Calculated properties

## bare Ru(0001) surface, reaction Ru(EtCp)(NC4H4) → Ru(EtCp)* + NC4H4* (Ru(EtCp)(NC4H4) = (ethylcyclopentadienyl)(pyrrolyl)ruthenium) at a full inhibitor layer of butanethiol (bound by BuSH → C4H9S* + ½ H2; 5.7 per nm²), less one molecule per cell,, surface cell area 1.57 nm²
rev-vdW-DF2//r²SCAN+rVV10 results
remark: not checked against measurements; the inhibitors move aside, over an unknown barrier
energy change of reaction from isolated reactants to adsorbed products: 0.88 eV

## CHC* + O* → C2* + OH* on Mo(110)
r²SCAN+rVV10//rev-vdW-DF2 results
remark: not checked against measurements
ΔE$_{rxn}$ (species adsorbed separately): 0.95 eV